Simulation summary

LAK on r²SCAN geometries predicts that a Ga atom (bonded to 5 O; to 4 O without the defect; 2.49 Å from the defect) at interstitial H (charge -1; as a hydroxyl; nearest metals Ga at 2.4 Å, Ga at 2.5 Å, Zn at 2.8 Å, Ga at 2.9 Å and Ga at 3.0 Å) in amorphous GaZnO_x (Ga/Zn = 5/1) (remark: such values missed their lab check; a learned potential made the glass; metals trap two of the electrons; includes a lasting rearrangement of the glass) has a ⁷¹Ga C_Q of 10.8 MHz.
r2SCAN meta-GGA gives a Ga atom (bonded to 4 O; 3.27 Å from the defect) at an O vacancy (charge +2; the missing O was bonded to 2 In and 2 Ga; nearest metals Ga at 2.1 Å, In at 2.3 Å, Ga at 2.4 Å, In at 2.7 Å and Ga at 3.3 Å) in amorphous In-Ga-Zn oxide (In:Ga:Zn = 2:3:1) (remark: such values missed their lab check; a learned potential made the glass; the sign means little, as η is near 1) a ⁷¹Ga C_Q of 18.2 MHz and an electric-field-gradient (EFG) asymmetry η of 0.96.
LAK on r²SCAN geometries predicts that a Ga atom (bonded to 4 O; to 5 O without the defect; 2.17 Å from the defect) at an O vacancy (charge +2; the missing O was bonded to 3 Ga; nearest metals Ga at 2.2 Å, Ga at 2.2 Å, Ga at 2.8 Å, Ga at 2.9 Å and Ga at 3.5 Å) in amorphous In-Ga oxide (In:Ga = 1:1) (remark: such values missed their lab check; a learned potential made the glass) has a ⁷¹Ga C_Q of -10.5 MHz.
r²SCAN with semicore states gives a Ga atom (bonded to 4 O at 1.80 to 1.88 Å) in amorphous GaZnO_x (Ga/Zn = 1/2) (pristine structure from quench run 7) (remark: such values missed their lab check; a learned potential made the glass) a ⁷¹Ga C_Q of -9.2 MHz.
r²SCAN with semicore states gives a Ga atom (bonded to 5 O at 1.87 to 2.08 Å) in amorphous InGaO_x (In/Ga = 1/5) (pristine structure from quench run 5) (remark: such values missed their lab check; a learned potential made the glass; the sign means little, as η is near 1) a ⁷¹Ga C_Q of 5.9 MHz.
HSE06 on r²SCAN geometries predicts that a Ga atom (bonded to 4 O; 3.26 Å from the defect) at an O vacancy with two H 3.5 and 4.1 Å away (charge 0; as two H on metals; the missing O was bonded to 1 In and 2 Ga; the metals nearest to the vacant site are Ga at 2.0 Å, In at 2.0 Å, Ga at 2.3 Å, In at 3.0 Å and In at 3.5 Å) in amorphous In-Ga oxide (In:Ga = 1:2) (remark: such values missed their lab check; a learned potential made the glass) has a ⁷¹Ga C_Q of -11.6 MHz.
LAK on r²SCAN geometries predicts that a Ga atom (bonded to 5 O; 3.85 Å from the defect) at an O vacancy holding two H (charge 0; as two H on metals; the missing O was bonded to 3 Ga and 1 Zn; nearest metals Ga at 1.7 Å, Ga at 2.0 Å, Ga at 2.4 Å, Zn at 2.7 Å and Ga at 3.5 Å) in non-crystalline In–Ga–Zn oxide with [In]:[Ga]:[Zn] = 1:4:1 (remark: such values missed their lab check; a learned potential made the glass) has a ⁷¹Ga C_Q of 11.9 MHz.
LAK on r²SCAN geometries predicts that a Ga atom (bonded to 4 O at 1.81 to 1.94 Å) in amorphous Ga-Zn oxide (Ga:Zn = 2:1) (defect-free, quenched sample 4) (remark: such values missed their lab check; a learned potential made the glass) has a ⁷¹Ga C_Q of 23.2 MHz.
r²SCAN with semicore states predicts that a Ga atom (bonded to 4 O at 1.81 to 1.90 Å) (the 3rd highest in coupling of 3 such) in amorphous GaZnO_x (Ga/Zn = 1/1) (pristine structure from quench run 3) (remark: such values missed their lab check; a learned potential made the glass) has a ⁷¹Ga C_Q of 17.0 MHz.